{"compound": "CaB2C2", "space_group": "No. 140", "system": "carbon self-interstitial", "method": "r²SCAN with HSE06 band edges", "transition level above valence band (0/-1) [eV]": 0.80, "transition level below conduction band (0/-1) [eV]": 0.20}
{"compound": "YAlF6", "space_group": "No. 225", "system": "titanium-on-aluminum substitution", "method": "r²SCAN with HSE06 band edges", "unpaired electrons (charge +1)": 0.00, "unpaired electrons (charge 0)": 1, "unpaired electrons (charge -1)": 2}
{"compound": "V2C (1 0 0) surface", "space_group": "No. 62", "system": "V termination above C", "method": "r2SCAN", "tensile surface stress averaged over directions [N/m]": 1.9}
{"compound": "NiAs-type IrSn (0001) surface", "system": "Sn termination above Ir", "method": "r2SCAN", "work function [eV]": 3.57}